Relaxed structures from a DFT study of Al on Ga's site next to interstitial H in GaN (P63mc)

They can include metastable forms and reference structures, such as a clean host or a free molecule. Learned potentials proposed many of the starting structures, and made any amorphous part.

A periodic cell (AlGa77HN78, charge -1), relaxed in HSE06:
157
Lattice="11.1438 -2.7574 5.1846 -1.592 -8.2721 10.3692 6.3679 -5.5148 -10.3692" pbc="T T T"
N 7.962 -6.432 -8.424
Ga 6.372 -7.349 -7.784
N 6.372 -7.353 -5.828
N 9.559 -7.346 -5.827
N 12.761 -7.349 -5.818
N 4.769 -4.603 -5.807
Ga 6.367 -9.191 -5.193
Ga 4.781 -6.44 -5.178
Ga 7.961 -6.435 -5.183
Ga 11.159 -6.437 -5.182
N 9.565 -9.183 -3.253
N 6.367 -9.195 -3.249
N 12.738 -9.191 -3.23
N 15.917 -9.198 -3.228
N 4.781 -6.442 -3.224
N 7.955 -6.439 -3.226
N 11.143 -6.434 -3.229
N 3.186 -3.681 -3.226
N 6.367 -3.677 -3.225
Ga 4.764 -10.107 -2.615
Ga 7.971 -10.105 -2.617
Ga 11.144 -10.108 -2.593
Ga 14.33 -10.11 -2.595
Ga 6.369 -7.374 -2.569
Ga 9.551 -7.353 -2.593
Ga 12.735 -7.352 -2.593
Ga 15.907 -7.361 -2.582
Ga 4.779 -4.603 -2.589
Ga 7.958 -4.6 -2.588
N 6.334 -12.937 -0.697
N 4.702 -10.107 -0.698
N 8.023 -10.076 -0.701
N 11.16 -10.108 -0.64
N 14.332 -10.107 -0.641
N 6.369 -7.397 -0.62
N 12.736 -7.35 -0.636
N 3.177 -7.344 -0.641
N 9.56 -7.34 -0.639
N 4.782 -4.608 -0.635
N 7.96 -4.602 -0.632
N 11.142 -4.591 -0.642
N 3.192 -1.853 -0.639
Al 4.914 -11.87 0.041
Ga 7.845 -11.897 0.029
Ga 11.117 -11.95 -0.002
Ga 14.316 -11.947 -0.013
Ga 6.358 -9.319 0.029
Ga 9.564 -9.184 -0.014
Ga 12.741 -9.191 0
Ga 4.789 -6.457 -0.001
Ga 7.947 -6.454 0.002
Ga 11.144 -6.428 -0.001
Ga 14.328 -6.434 0.004
Ga 3.191 -3.685 -0.002
Ga 6.368 -3.677 0.001
Ga 9.55 -3.674 0.006
Ga 1.591 -0.934 -0.019
H 6.338 -11.047 0.673
N 14.316 -11.94 1.931
N 3.187 -9.192 1.945
N 9.549 -9.193 1.949
N 9.565 -14.714 1.959
N 4.731 -11.974 1.967
N 7.996 -11.973 2.005
N 11.149 -11.95 1.955
N 12.734 -9.19 1.955
N 6.367 -9.145 2.006
N 1.593 -6.434 1.951
N 4.774 -6.424 1.956
N 7.965 -6.421 1.96
N 11.142 -6.436 1.954
N 3.185 -3.673 1.953
N 6.374 -3.676 1.956
N 9.56 -3.661 1.962
Ga 6.359 -12.854 2.585
Ga 9.568 -12.878 2.606
Ga 12.739 -12.865 2.59
Ga 4.785 -10.123 2.586
Ga 7.949 -10.117 2.59
Ga 11.139 -10.112 2.588
Ga 14.327 -10.112 2.591
Ga 3.189 -7.357 2.585
Ga 9.548 -7.356 2.589
Ga 12.735 -7.353 2.593
Ga 6.369 -7.331 2.607
Ga 1.594 -4.595 2.586
Ga 4.779 -4.591 2.589
Ga 7.972 -4.585 2.595
Ga 11.146 -4.596 2.591
Ga 3.186 -1.829 2.586
Ga 6.381 -1.838 2.595
N 12.72 -12.865 4.544
N 1.598 -10.112 4.543
N 11.14 -10.11 4.546
N 3.188 -7.352 4.541
N 9.548 -7.356 4.546
N 12.735 -7.353 4.547
N 1.596 -4.593 4.538
N 4.785 -4.59 4.543
N 11.139 -4.612 4.543
N 14.421 -15.571 4.585
N 6.362 -12.87 4.551
N 9.557 -12.873 4.563
N 4.774 -10.11 4.551
N 7.958 -10.111 4.554
N 6.37 -7.334 4.565
N 7.979 -4.576 4.551
Ga 12.782 -14.704 5.185
Ga 7.957 -11.953 5.178
Ga 11.142 -11.95 5.188
Ga 4.772 -11.95 5.185
Ga 14.317 -11.947 5.166
Ga 3.186 -9.188 5.187
Ga 6.366 -9.185 5.178
Ga 9.547 -9.193 5.182
Ga 12.734 -9.19 5.181
Ga 1.594 -6.434 5.176
Ga 4.772 -6.427 5.192
Ga 7.966 -6.419 5.188
Ga 11.139 -6.437 5.182
Ga 3.192 -3.67 5.172
Ga 6.379 -3.671 5.184
Ga 9.579 -3.636 5.184
N 12.728 -14.708 7.142
N 7.956 -11.952 7.138
N 11.145 -11.949 7.142
N 3.182 -9.187 7.143
N 6.364 -9.191 7.136
N 9.55 -9.192 7.137
N 1.589 -6.436 7.121
N 4.765 -6.433 7.145
N 7.955 -6.435 7.142
N 11.143 -6.435 7.137
Ga 9.55 -12.867 7.774
Ga 12.743 -12.869 7.772
Ga 1.593 -10.112 7.777
Ga 4.773 -10.108 7.781
Ga 7.954 -10.112 7.771
Ga 11.145 -10.11 7.771
Ga -0.003 -7.368 7.755
Ga 6.359 -7.353 7.776
Ga 9.55 -7.352 7.772
Ga 3.166 -7.345 7.8
N 4.773 -10.107 9.736
N 7.956 -10.112 9.723
N 11.145 -10.111 9.721
N 6.355 -7.355 9.729
N 9.547 -7.351 9.722
N 3.145 -7.336 9.748
Ga 11.146 -11.952 10.357
Ga 3.176 -9.173 10.37
Ga 6.369 -9.192 10.375
Ga 9.549 -9.193 10.357
N 11.147 -11.967 12.301
N 6.384 -9.194 12.332
N 9.558 -9.189 12.296
Ga 7.99 -10.092 12.998

A periodic cell (AlGa77HN78, charge +1), relaxed in HSE06:
157
Lattice="11.1438 -2.7574 5.1846 -1.592 -8.2721 10.3692 6.3679 -5.5148 -10.3692" pbc="T T T"
N 7.954 -6.418 -8.418
Ga 6.367 -7.346 -7.777
N 9.551 -7.351 -5.825
N 12.737 -7.351 -5.827
N 6.369 -7.343 -5.826
N 4.77 -4.6 -5.788
Ga 6.383 -9.181 -5.207
Ga 4.775 -6.44 -5.168
Ga 7.963 -6.439 -5.169
Ga 11.143 -6.434 -5.187
N 6.39 -9.174 -3.254
N 9.555 -9.19 -3.232
N 12.738 -9.189 -3.234
N 15.923 -9.176 -3.236
N 4.775 -6.441 -3.218
N 7.963 -6.434 -3.221
N 11.145 -6.435 -3.235
N 3.182 -3.684 -3.221
N 6.368 -3.675 -3.227
Ga 4.776 -10.019 -2.681
Ga 7.968 -10.105 -2.596
Ga 11.147 -10.108 -2.594
Ga 14.327 -10.107 -2.598
Ga 9.556 -7.353 -2.59
Ga 12.732 -7.353 -2.594
Ga 6.375 -7.344 -2.583
Ga 4.778 -4.598 -2.59
Ga 7.961 -4.594 -2.594
Ga 15.875 -7.372 -2.535
N 6.404 -12.89 -0.698
Ga 4.775 -11.959 -0.728
N 4.776 -10.08 -0.696
N 7.952 -10.112 -0.639
N 11.141 -10.108 -0.639
N 14.329 -10.102 -0.645
N 3.183 -7.362 -0.63
N 6.365 -7.365 -0.63
N 9.55 -7.356 -0.637
N 12.737 -7.352 -0.64
N 4.775 -4.599 -0.637
N 7.953 -4.602 -0.642
N 11.146 -4.605 -0.646
N 3.18 -1.838 -0.637
Ga 7.965 -11.943 0.001
Ga 11.141 -11.944 -0.001
Ga 14.314 -11.938 -0.023
Ga 3.183 -9.195 0.012
Ga 6.37 -9.197 0.015
Ga 9.55 -9.192 0.001
Ga 12.733 -9.189 -0.001
Ga 4.775 -6.435 0.002
Ga 7.958 -6.44 0
Ga 11.142 -6.441 -0.001
Ga 14.321 -6.435 0.015
Ga 3.185 -3.679 -0.002
Ga 6.365 -3.679 -0.002
Ga 9.549 -3.696 -0.024
Ga 1.588 -0.928 -0.001
H 4.782 -11.852 1.217
N 14.305 -11.93 1.931
N 9.543 -3.711 1.929
N 9.541 -14.702 1.953
N 7.953 -11.95 1.953
N 11.14 -11.946 1.954
N 3.233 -9.217 1.971
N 6.321 -9.219 1.975
N 9.537 -9.197 1.955
N 12.727 -9.19 1.955
N 1.594 -6.44 1.958
N 4.776 -6.435 1.954
N 7.953 -6.449 1.954
N 11.139 -6.441 1.954
N 3.184 -3.674 1.95
N 6.367 -3.678 1.953
N 4.777 -11.894 2.222
Ga 9.554 -12.866 2.594
Ga 12.728 -12.862 2.589
Ga 7.947 -10.11 2.601
Ga 11.135 -10.109 2.594
Ga 14.316 -10.098 2.599
Ga 3.189 -7.356 2.587
Ga 6.363 -7.359 2.594
Ga 9.548 -7.359 2.594
Ga 12.731 -7.355 2.597
Ga 1.596 -4.595 2.583
Ga 4.774 -4.596 2.59
Ga 7.946 -4.615 2.59
Ga 11.142 -4.608 2.585
Ga 3.18 -1.84 2.591
Ga 6.348 -1.841 2.589
Ga 6.413 -12.886 2.653
Al 4.777 -10.044 2.669
N 14.291 -15.648 4.485
N 9.555 -12.865 4.549
N 12.744 -12.869 4.546
N 1.602 -10.116 4.544
N 4.779 -10.093 4.546
N 11.143 -10.111 4.548
N 3.19 -7.355 4.54
N 6.372 -7.353 4.549
N 9.553 -7.354 4.548
N 1.599 -4.591 4.535
N 4.778 -4.594 4.543
N 7.962 -4.596 4.545
N 11.144 -4.593 4.541
N 6.38 -12.869 4.584
N 7.96 -10.11 4.554
N 12.735 -7.355 4.551
Ga 12.728 -14.702 5.182
Ga 4.777 -11.939 5.194
Ga 7.971 -11.943 5.204
Ga 11.147 -11.946 5.186
Ga 3.183 -9.186 5.193
Ga 6.374 -9.186 5.199
Ga 9.553 -9.191 5.189
Ga 12.734 -9.194 5.187
Ga 1.609 -6.425 5.161
Ga 4.78 -6.431 5.18
Ga 7.963 -6.435 5.185
Ga 11.143 -6.437 5.185
Ga 3.19 -3.674 5.182
Ga 6.368 -3.676 5.181
Ga 9.554 -3.686 5.181
N 12.742 -14.709 7.133
N 11.159 -11.951 7.143
N 3.182 -9.19 7.143
N 9.556 -9.191 7.147
N 1.621 -6.423 7.114
N 4.783 -6.43 7.134
N 7.967 -6.431 7.142
N 11.144 -6.428 7.142
N 7.968 -11.944 7.154
N 6.372 -9.192 7.15
Ga 0.083 -7.401 7.685
Ga 9.561 -12.872 7.772
Ga 12.753 -12.87 7.777
Ga 1.601 -10.124 7.78
Ga 4.775 -10.111 7.777
Ga 7.966 -10.107 7.787
Ga 11.145 -10.112 7.782
Ga 3.203 -7.352 7.776
Ga 9.556 -7.353 7.781
Ga 6.371 -7.348 7.77
N 4.768 -10.113 9.728
N 11.143 -10.11 9.749
N 3.181 -7.35 9.73
N 9.553 -7.355 9.749
N 6.362 -7.348 9.722
N 7.962 -10.109 9.753
Ga 11.147 -11.967 10.346
Ga 6.351 -9.184 10.347
Ga 3.18 -9.19 10.368
Ga 9.553 -9.192 10.376
N 11.149 -11.981 12.299
N 6.337 -9.18 12.3
N 9.551 -9.194 12.407
Ga 7.875 -10.16 12.867

A periodic cell (AlGa77HN78, net moment 1 μB), relaxed in HSE06:
157
Lattice="11.1438 -2.7574 5.1846 -1.592 -8.2721 10.3692 6.3679 -5.5148 -10.3692" pbc="T T T"
N 7.961 -6.435 -8.42
Ga 6.369 -7.355 -7.781
N 6.371 -7.353 -5.826
N 9.557 -7.35 -5.826
N 12.749 -7.351 -5.823
N 4.777 -4.596 -5.826
Ga 6.368 -9.192 -5.189
Ga 4.779 -6.435 -5.187
Ga 7.962 -6.435 -5.187
Ga 11.152 -6.436 -5.186
N 6.367 -9.193 -3.234
N 9.556 -9.189 -3.239
N 12.737 -9.192 -3.232
N 15.92 -9.195 -3.233
N 4.778 -6.434 -3.233
N 7.96 -6.435 -3.233
N 11.145 -6.434 -3.232
N 3.186 -3.677 -3.233
N 6.369 -3.677 -3.232
Ga 4.774 -10.113 -2.6
Ga 7.965 -10.109 -2.605
Ga 11.145 -10.11 -2.595
Ga 14.328 -10.112 -2.595
Ga 6.369 -7.355 -2.594
Ga 9.553 -7.353 -2.595
Ga 12.735 -7.353 -2.595
Ga 15.911 -7.359 -2.596
Ga 4.777 -4.596 -2.594
Ga 7.961 -4.596 -2.594
N 7.978 -10.101 -0.659
N 6.331 -12.87 -0.647
N 4.757 -10.143 -0.647
N 11.149 -10.11 -0.641
N 14.33 -10.11 -0.641
N 3.187 -7.355 -0.641
N 6.367 -7.361 -0.639
N 12.738 -7.352 -0.64
N 9.555 -7.35 -0.641
N 4.778 -4.597 -0.64
N 7.961 -4.597 -0.639
N 11.144 -4.594 -0.64
N 3.184 -1.837 -0.64
Al 4.795 -11.939 -0.008
Ga 7.943 -11.946 -0.009
Ga 11.14 -11.949 -0.003
Ga 14.327 -11.949 -0.005
Ga 6.363 -9.208 -0.009
Ga 9.558 -9.189 -0.006
Ga 12.739 -9.191 -0.002
Ga 4.778 -6.436 -0.002
Ga 7.959 -6.437 -0.002
Ga 11.145 -6.432 -0.003
Ga 14.329 -6.434 -0.003
Ga 3.185 -3.676 -0.003
Ga 6.369 -3.677 -0.002
Ga 1.589 -0.919 -0.007
H 6.328 -11.053 0.895
N 4.761 -11.958 1.919
N 14.328 -11.948 1.949
N 3.184 -9.191 1.95
N 9.558 -14.71 1.953
N 7.975 -11.958 1.967
N 11.148 -11.949 1.951
N 6.368 -9.173 1.968
N 9.554 -9.191 1.951
N 12.737 -9.191 1.952
N 1.594 -6.434 1.951
N 4.776 -6.43 1.952
N 7.963 -6.429 1.953
N 11.145 -6.434 1.952
N 3.185 -3.675 1.952
N 6.371 -3.677 1.952
N 9.556 -3.671 1.956
Ga 6.364 -12.872 2.589
Ga 9.566 -12.875 2.596
Ga 12.739 -12.867 2.59
Ga 4.771 -10.112 2.589
Ga 7.966 -10.108 2.595
Ga 11.146 -10.111 2.589
Ga 14.33 -10.111 2.589
Ga 3.186 -7.352 2.589
Ga 9.553 -7.352 2.59
Ga 12.737 -7.353 2.589
Ga 6.369 -7.337 2.597
Ga 1.594 -4.596 2.589
Ga 4.777 -4.592 2.589
Ga 7.965 -4.591 2.591
Ga 11.146 -4.596 2.59
Ga 3.187 -1.837 2.589
Ga 6.375 -1.84 2.591
N 6.366 -12.867 4.542
N 9.556 -12.869 4.549
N 12.734 -12.867 4.544
N 1.594 -10.11 4.544
N 4.777 -10.112 4.542
N 7.962 -10.11 4.547
N 11.145 -10.11 4.544
N 3.187 -7.352 4.544
N 9.553 -7.353 4.544
N 12.738 -7.354 4.544
N 6.371 -7.346 4.55
N 1.595 -4.595 4.544
N 4.781 -4.593 4.544
N 7.969 -4.587 4.546
N 11.145 -4.6 4.543
N 14.378 -15.597 4.564
Ga 12.754 -14.705 5.181
Ga 7.961 -11.95 5.18
Ga 14.328 -11.953 5.178
Ga 4.776 -11.949 5.184
Ga 11.146 -11.949 5.184
Ga 3.185 -9.191 5.182
Ga 6.369 -9.189 5.18
Ga 9.554 -9.191 5.183
Ga 12.738 -9.193 5.181
Ga 1.593 -6.435 5.18
Ga 4.776 -6.431 5.184
Ga 7.965 -6.428 5.184
Ga 11.145 -6.435 5.181
Ga 3.188 -3.675 5.178
Ga 6.373 -3.675 5.183
Ga 9.563 -3.663 5.181
N 12.734 -14.706 7.137
N 7.959 -11.95 7.135
N 11.144 -11.949 7.138
N 3.185 -9.191 7.136
N 6.367 -9.191 7.134
N 9.552 -9.192 7.137
N 1.591 -6.436 7.135
N 4.775 -6.434 7.138
N 7.96 -6.434 7.137
N 11.145 -6.435 7.136
Ga 9.552 -12.867 7.774
Ga 12.736 -12.868 7.774
Ga 1.593 -10.11 7.774
Ga 4.777 -10.11 7.775
Ga 7.959 -10.111 7.772
Ga 11.145 -10.11 7.773
Ga -0.003 -7.355 7.769
Ga 3.182 -7.353 7.775
Ga 6.367 -7.354 7.774
Ga 9.553 -7.353 7.773
N 4.777 -10.109 9.73
N 7.96 -10.111 9.726
N 11.146 -10.11 9.727
N 3.176 -7.351 9.731
N 6.366 -7.354 9.729
N 9.552 -7.352 9.727
Ga 7.961 -11.947 10.369
Ga 11.145 -11.949 10.364
Ga 3.184 -9.19 10.367
Ga 6.371 -9.192 10.369
Ga 9.552 -9.192 10.361
N 11.145 -11.951 12.318
N 6.375 -9.193 12.326
N 9.554 -9.191 12.311
Ga 7.971 -10.105 12.971
